We ran LDA on Mo2W (P-3m1, No. 164) and found that its DOS within ~0.2 eV of E_F is 0.558 states/eV per atom and its average electron speed at the Fermi level is 7.753 10⁵ m/s. We ran PBEsol on hcp Ru (P63/mmc) (at 1.5 GPa) and found that its DOS within ~0.2 eV of E_F is 0.758 states/eV per atom, its average electron speed at the Fermi level is 7.035 10⁵ m/s, its Voigt–Reuss–Hill shear modulus is 217.8 GPa, its VRH-averaged elastic modulus E is 542.9 GPa, its elastic stiffness c11 is 639.1 GPa and its elastic stiffness c12 is 214.2 GPa. Measurements on Ru (P63/mmc) at ambient pressure find a shear modulus of 172 GPa and a Young's modulus of 414 GPa (annealed). Measurements on Ru (hcp, P63/mmc) at ambient pressure find a C11 of 562.6 GPa and a C12 of 187.3 GPa (single crystal, 173 K).